{"formula": "hydroxylated m-ZrO2(-111) at a bridging OH coverage of 4.5 nm⁻²", "case": "surface Zr atom (bonded to 6 O, and to N of the adsorbate; 1.5 Å below the adsorbate-free surface's top heavy atom; one of 2 alike) beside intact adsorbed ZrCp(NMe2)3, surface coverage 0.75 nm⁻²", "xc": "PBEsol ΔSCF on r²SCAN+rVV10 geometries", "remark": "its lab check passed, but had no case like this; partly dissociated, with a bond stretched by over 18%; its calibration, in a metal, may not carry over; a bond of the surface opens; less sure for a transition metal in a compound", "E_B(Zr 3d5/2) (adsorbate-free surface E_vac = 0, calibrated to one experimental line) [eV]": 185.73}